DFT results

V5W2Cr [I4/mmm], (100) surface, 6.3 Å film | HSE06 | work function: 4.98 eV
Sc4PtNi3 [R-3m], (11-20) surface, 4.5 Å film | HSE06 | work function: 3.21 eV
(110)-oriented tetragonal Hf3TaRh2 surface [P4/mmm], slab thickness = 9.2 Å | r2SCAN+SOC | work function: 4.17 eV
RhCoP [P4/nmm], (100) surface, 8.8 Å film | PBEsol | work function: 5.03 eV
(001)-oriented monoclinic NiAu2Sn4 surface [C2/m], slab thickness = 11.5 Å | r²SCAN | work function: 4.57 eV
(010)-oriented monoclinic PdAuAg4 surface [C2/m], slab thickness = 6.1 Å | HSE06 (remark: doubtful) | work function: 4.31 eV
RuCoNiAl, (100) thin film, approximately 7 Å thick, with Pt on the outermost Al sites | vdW-DF-C09 | work function: 4.88 eV
(100)-oriented monoclinic Y5CS5 surface [C2/m], slab thickness = 5.7 Å | HSE06 | work function: 3.19 eV